DFT results

The reaction Zr* + 4 F* + 2 CH4(g) → Zr vacancy + ZrF2(CH3)2(g) + 2 HF(g) at a top Zr atom (originally bonded to already come out onto the surface, 6.4 Å from its site, and has 6 F) on fluorinated (-111) surface of monoclinic ZrO2 with 18.0 F atoms per nm² (reconstructed surface, 1.33 nm² cell) was studied in HSE06-D3(BJ)//r2SCAN+rVV10 (remark: r2SCAN+rVV10 missed its lab check on which materials etch; the surface has many rebuilt forms, and lower ones may exist; the surface is metastable, as it has a lower form), where its net reaction energy per atom removed equals 7.08 eV. a single Al adatom on Al(111) with a 3:1 Al:Co mixed surface layer was studied in PBEsol (remark: the adatom is partly embedded, or the surface buckles under it; the clean slab's structure differs between functionals; the added element's arrangement is assumed), where its shortest distance to an Co atom at the most stable adsorption site equals 2.43 Å, its h_ad at the global-minimum site (zero at the clean surface's outermost atom) equals 0.34 Å, its Bader partial charge at the energetically preferred site equals 0.36 e and its adatom local spin magnetic moment, magnitude, by Hirshfeld analysis at the energetically most favorable site equals 0.00 μB. Within r2SCAN+rVV10, a rearranged form of bare β-Ga2O3(010), after replacing 2.9 O per nm² by 2 F each (1.37 nm² cell) (remark: a rebuilt layer, which a real surface needn't reach) is found to have a number of broken back bonds per cell of 18. Within PBEsol (partly with r2SCAN force constants) + T-matrix and Boltzmann transport, N-site P in GaN (neutral defects at 1e20 cm⁻³) (remark: the same calculation in r2SCAN missed its lab check) is found to have a mode-averaged phonon-defect scattering rate at 1 THz with only the interatomic force constants (IFCs) perturbed of 0.027 ns⁻¹, a mode-averaged phonon-defect scattering rate at 1.5 THz with only the interatomic force constants (IFCs) perturbed of 0.15 ns⁻¹, a mode-averaged phonon-defect scattering rate at 2 THz with only the interatomic force constants (IFCs) perturbed of 0.58 ns⁻¹, a mode-averaged phonon-defect scattering rate at 3 THz with only the interatomic force constants (IFCs) perturbed of 6.1 ns⁻¹, a mode-averaged phonon-defect scattering rate at 4 THz with only the interatomic force constants (IFCs) perturbed of 58 ns⁻¹ and a mode-averaged phonon-defect scattering rate at 6 THz with only the interatomic force constants (IFCs) perturbed of 37 ns⁻¹. Within PBE0-D3(BJ), the gas-phase reaction NHBr2 → NHBr + Br is found to have an initial-state N-Br bond length for the ligand that is lost of 1.892 Å, a Wiberg-Mayer bond order to the leaving group (total) of 0.99, a relaxed force constant of the breaking bond of 241 N/m, a QTAIM charge of the leaving ligand in the reactant of 0.14 e and an electronic dissociation energy to frozen fragments of 184 kJ mol⁻¹. an In dangling bond (backed by two As and one O) with added H near the interface of HfO2 on In-terminated InAs(001) (d = 0.2 Å into InAs, measured from interface 1 (HfO2 on the upper, cation-terminated (001) face of InAs)) was studied in HISS (remark: one site in one model; a lower structure may be missing; not checked against measurements), where its energy required to remove the H atom to a free neutral atom at fixed defect charge 0 equals 2.70 eV, its binding energy relative to an isolated H atom (positive if bound) with the Fermi level at the valence band maximum of InAs equals 1.50 eV, its H binding energy E_b (free-atom reference, positive if bound, E_F at InAs midgap) equals 1.78 eV and its hydrogen binding energy referenced to the isolated atom in the n-type limit (Fermi energy at the CBM of InAs, positive if favorable) equals 2.05 eV. An O atom (bonded to 1 Ga and 3 Zn at 1.92 to 2.15 Å) in amorphous GaZnO_x (Ga/Zn = 1/5) (melt-quench model no. 1, without defects) was studied in r2SCAN (remark: such values missed their lab check; a learned potential made the glass), where its oxygen-17 quadrupolar coupling C_Q equals -2.31 MHz and its η_Q equals 0.12. rhodium (211) substrate carrying an adsorbed layer of atomic aluminum (cell cross-section 1.07 nm^2) was studied in RPBE//rev-vdW-DF2 (remark: not checked against measurements), where its integral formation energy per adsorbate at 0.9 nm⁻², Al(s) reference equals -1.81 eV, its integral formation energy per adsorbate at 3.7 nm⁻², Al(s) reference equals -1.81 eV, its integral formation energy per adsorbate at 5.6 nm⁻², Al(s) reference equals -1.78 eV, its integral formation energy per adsorbate at 7.5 nm⁻², Al(s) reference equals -1.62 eV, its integral formation energy per adsorbate at 11.2 nm⁻², Al(s) reference equals -1.46 eV and its integral formation energy per adsorbate at 15.0 nm⁻², Al(s) reference equals -1.09 eV. Within B3LYP-D4/C-PCM, TS1 for Si-Ge hydrolysis of SiH(GeH3)(OH)-GeH3 (SiGe cluster model) in water (3 further explicit waters, in pure water, direct path with no adduct; at this point: Si-O forms, Si-Ge breaks and H transfer) is found to have an internuclear distance of the scissile Si–Ge bond to the leaving group of 3.104 Å, an absolute value of the imaginary frequency of 68 cm⁻¹, a silicon–oxygen separation along the forming bond of 1.722 Å and a forming bond–leaving group bond angle of 178 degrees. the gas-phase protolysis Pt(MeCp)(CH3)3 + CH3OH → Pt(CH3O)(CH3)3 + MeCpH (MeCpH: 1-methylcyclopentadiene) was studied in transition-state theory with Eckart tunneling on ωB97M-V//ωB97X-D3(BJ) (remark: this method missed its lab check on rates), where its base-10 logarithm of the high-pressure-limit probability of reaction per collision at 100 °C equals -20.0, its base-10 logarithm of the high-pressure-limit probability of reaction per collision at 200 °C equals -16.2, its base-10 logarithm of the high-pressure-limit probability of reaction per collision at 300 °C equals -14.4 and its base-10 logarithm of the high-pressure-limit probability of reaction per collision at 400 °C equals -13.1. Within r2SCAN+rVV10, a C atom (in C7H13HfN2; bonded to 3 H and N; one of 2 alike) of the adsorbed product of the step O-Hf(C5H5)(NMe2)2* + NH3 → O-Hf(C5H5)(NH2)(NMe2)* + HNMe2 (earlier: HfCp(NMe2)3 binds at O-H and loses NMe2 as HNMe2) on α-cristobalite SiO2(101) slab with single (Q3) silanols at a coverage of 4.9 nm⁻² (surface coverage 0.61 nm⁻²) (remark: the product may have lower forms) is found to have a shortest C–H bond length of 1.09 Å, a distance from C to its farthest bonded H neighbor of 1.10 Å, a C–N bond length of 1.45 Å and a z coordinate relative to the highest non-hydrogen atom of the slab without adsorbate of 2.8 Å. The reaction [C4H7O]* + Mo(CO)6 → [C4H7O]Mo(CO)5* + CO at a full inhibitor layer of butanal (bound by butanal → C4H7O* + ½ H2; 5.9 per nm²) on pristine Mo(110) (1.54 nm² surface unit cell, gas-phase pressure of 10 Pa) was studied in transition-state theory on r2SCAN+rVV10 (remark: not checked against measurements; from a constrained structure, not a true saddle; with estimated vibrations), where its Arrhenius activation energy of the reaction from the adsorbed state at 250 °C equals 4.09 eV, its log10 of the prefactor of the reaction from the adsorbed state in s⁻¹ at 250 °C equals 9.0, its log10 of the surface reaction rate constant relative to the adsorbed state, k in s⁻¹, T = 250 °C equals -30.5 and its log10 of the reaction probability at 250 °C equals -43.1. Zn-site Au in ZnO (charge +2, spin 1/2, about Cs symmetry, nucleus: Zn with 4 O at 1.93 to 2.05 Å, 2.03 Å from the atom with the most spin) was studied in DD-PBE0 on HSE06 geometries, where its quadrupole coupling constant of ⁶⁷Zn equals 26.9 MHz and its spin density integrated over the atom's Voronoi cell equals -0.001 electrons. Within CCSD(T)//ωB97X-D3(BJ), SnCl4 + CH3 → SnCl3 + CH3Cl (abstraction, gas phase) is found to have a reaction enthalpy ΔH_r (298 K) of 9.4 kJ mol⁻¹. Within harmonic transition-state theory on rev-vdW-DF2, the reaction CCHCHCHC* → CHCHCHC* + C* on Si/Ti-terminated C54-TiSi2(131) (axes a < b < c) (remark: this method missed its lab check on barriers; the surface itself rearranges) is found to have a log10 k_b (s⁻¹ per site, unit coverages) at 300 °C of 0.4. Within rev-vdW-DF2, tmeda adsorbed on Co/Si-terminated CoSi(100) (tmeda: tetramethylethylenediamine) (remark: this method missed its lab check) is found to have an adsorption energy E_ads (negative = bound) of -2.02 eV and a formation energy relative to CH4(g), NH3(g) and H2(g) of 3.73 eV.